{"compound": "a-SiO₂ with a surface OH coverage of 4.1 per nm²", "system": "reaction [C4H7O2]* + MoCl5 → Cl* + [C4H7O2]MoCl4 at a full inhibitor layer of butanoic acid (bound by nPrCOOH + OH* → C4H7O2* + H2O; 3.4 per nm²), 1.45 nm² slab cell, gas phase at 10 Pa", "method": "transition-state theory on r2SCAN+rVV10", "remark": "not checked against measurements; an unconfirmed saddle; one patch of a glass that a learned potential made; the slab has a lower form; with estimated vibrations", "Arrhenius activation energy for reaction from the adsorbed state (400 °C) [eV]": 1.95, "log10 of the attempt frequency for reaction from the adsorbed state in s⁻¹ at 400 °C": 13.2, "log10 k_fwd (k_fwd in s⁻¹, adsorbed reactant) at 400 °C": -1.4, "log10 kr (reverse reaction, kr in s⁻¹) at 400 °C": 0.6, "base-10 logarithm of the reactive sticking coefficient, 400 °C": -9.9}
{"compound": "bare TiN(100) slab", "system": "reaction [C4H7O]* + Ru(chd)(CO)3 → [C4H7O]Ru(chd)(CO)2* + CO (Ru(chd)(CO)3 = tricarbonyl(1,3-cyclohexadiene)ruthenium) at a full inhibitor layer of butanal (bound by butanal → C4H7O* + ½ H2; 5.6 per nm²), 1.78 nm² slab cell, gas phase at 10 Pa", "method": "transition-state theory on optB88-vdW//r2SCAN+rVV10", "remark": "not checked against measurements; from a constrained structure, not a true saddle; its electronic state is in doubt; with estimated vibrations", "Arrhenius activation energy for reaction from the adsorbed state (250 °C) [eV]": 4.81, "log10 k_fwd (k_fwd in s⁻¹, adsorbed reactant) at 250 °C": -35.0}
{"compound": "clean Ru(0001) surface", "system": "reaction Hf(MeCp)2Me(OMe) → C14H19HfO* + H* (by C-H scission; Hf(MeCp)2Me(OMe) = methoxo(methyl)bis(methylcyclopentadienyl)hafnium) at a full inhibitor layer of butanal (bound by butanal → C4H7O* + ½ H2; 3.8 per nm²), 1.57 nm² slab cell, gas phase at 10 Pa", "method": "transition-state theory on optB88-vdW//r2SCAN+rVV10", "remark": "not checked against measurements; the inhibitors move aside, over an unknown barrier; with estimated vibrations", "Arrhenius activation energy for reaction from the adsorbed state (250 °C) [eV]": 1.54, "log10 k_fwd (k_fwd in s⁻¹, adsorbed reactant) at 250 °C": -4.3, "base-10 logarithm of the reactive sticking coefficient, 250 °C": -14.3}
{"compound": "bare W(110)", "system": "reaction HfCl4 → HfCl3* + Cl* at a full inhibitor layer of methanesulfonic acid (bound by MeSO3H → CH3SO3* + ½ H2; 6.1 per nm²), 1.48 nm² cell, gas at 10 Pa", "method": "transition-state theory on rev-vdW-DF2//r2SCAN+rVV10", "remark": "not checked against measurements; an inhibitor lifts off the surface, over an unknown barrier; from a constrained structure, not a true saddle; includes a rearrangement of the surface; the inhibitors move aside, over an unknown barrier; with estimated vibrations", "Arrhenius activation energy for reaction from the adsorbed state (250 °C) [eV]": 0.50, "log10 k_fwd (k_fwd in s⁻¹, adsorbed reactant) at 250 °C": 8.3, "base-10 logarithm of the per-site forward rate in s⁻¹ at 250 °C, assuming no reverse reaction": 2.4}
{"compound": "clean Cu(111) surface", "system": "reaction C5H7O2* + NH3 → Hacac + NH2* at a full inhibitor layer of acetylacetone (enol) (bound by Hacac → C5H7O2* + ½ H2; 2.7 per nm²), 1.48 nm² slab cell, gas phase at 10 Pa", "method": "transition-state theory on r2SCAN+rVV10", "remark": "this method missed its lab check on layers' densities and losses; includes a rearrangement of the surface; other bonds change too", "Arrhenius activation energy for reaction from the adsorbed state (250 °C) [eV]": 0.86, "log10 of the attempt frequency for reaction from the adsorbed state in s⁻¹ at 250 °C": 13.1, "log10 k_fwd (k_fwd in s⁻¹, adsorbed reactant) at 250 °C": 4.7}
{"compound": "clean Mo(110) surface", "system": "reaction hexyne → C6H9* + H* (by C-H scission; hexyne = 3-hexyne), 1.12 nm² slab cell, gas phase at 10 Pa", "method": "transition-state theory on rev-vdW-DF2//r2SCAN+rVV10", "remark": "this method missed its lab check on sticking probabilities", "Arrhenius activation energy for reaction from the adsorbed state (250 °C) [eV]": 0.37, "log10 k_fwd (k_fwd in s⁻¹, adsorbed reactant) at 250 °C": 9.6, "log10 kr (reverse reaction, kr in s⁻¹) at 250 °C": 8.0, "base-10 logarithm of the reactive sticking coefficient, 250 °C": 0.0}
{"compound": "NH₂/NH-terminated amorphous Si₃N₄ (4.3 NH₂/nm², 4.3 NH/nm²)", "system": "reaction N-H* + RuCp2 → N-Ru(C5H5)* + CpH (RuCp2 = bis(cyclopentadienyl)ruthenium) at a full inhibitor layer of acetylacetone (enol) (bound by Hacac + NH2* → C5H7O2* + NH3; 3.4 per nm²), 1.16 nm² slab cell, gas phase at 10 Pa", "method": "transition-state theory on rev-vdW-DF2//r2SCAN+rVV10", "remark": "not checked against measurements; from a constrained structure, not a true saddle; its edge-sharing tetrahedra may be unusually reactive; one patch of a glass that a learned potential made; the slab has a lower form; with estimated vibrations", "Arrhenius activation energy for reaction from the adsorbed state (250 °C) [eV]": 6.17, "log10 k_fwd (k_fwd in s⁻¹, adsorbed reactant) at 250 °C": -47.7, "base-10 logarithm of the reactive sticking coefficient, 250 °C": -59.8}
{"compound": "amorphous Al2O3 with 7.2 OH per nm²", "system": "reaction [C6H6N]* + Mo(NtBu)2(NMe2)2 → NMe2* + [C6H6N]Mo(NtBu)2(NMe2) (Mo(NtBu)2(NMe2)2 = bis(tert-butylimido)bis(dimethylamido)molybdenum) at a full inhibitor layer of aniline (bound by aniline + OH* → C6H6N* + H2O; 4.5 per nm²), 1.11 nm² cell, gas at 10 Pa", "method": "transition-state theory on optB88-vdW//r2SCAN+rVV10", "remark": "not checked against measurements; a higher saddle may lie on the way; a surface atom is drawn up, over an unknown barrier; an inhibitor lifts off the surface, over an unknown barrier; crowded by its periodic images; from a constrained structure, not a true saddle; includes a rearrangement of the surface; one patch of a glass that a learned potential made; the slab has a lower form; the top may be a constrained point on the way into the layer; with estimated vibrations", "Arrhenius activation energy for reaction from the adsorbed state (250 °C) [eV]": 3.15, "log10 k_fwd (k_fwd in s⁻¹, adsorbed reactant) at 250 °C": -20.2}